- Cu2In3Mg3Pd (space group P-62m, no. 189): DFT-r2SCAN Im ε_inter at ħω = 0.5 eV 140, Im ε_inter at ħω = 0.75 eV 96, Im ε_inter at ħω = 1 eV 53, Im ε_inter at ħω = 1.25 eV 32, Im ε_inter at ħω = 1.5 eV 20, Im ε_inter at ħω = 2 eV 22
- FeNi6Pt2 (space group C2/m, no. 12): DFT-r2SCAN main component V_zz of the EFG tensor at Fe 0.61 ×10²¹ V/m², (V_xx − V_yy)/V_zz at the Fe site 0.39
- Ca2F8Rh (space group C2/m, no. 12): DFT-r2SCAN calculated band gap 0.44 eV
- Al2Pd8Sb (space group Imm2, no. 44): DFT-r2SCAN Im ε_inter at ħω = 3 eV 10, Im ε_inter at ħω = 5 eV 5.7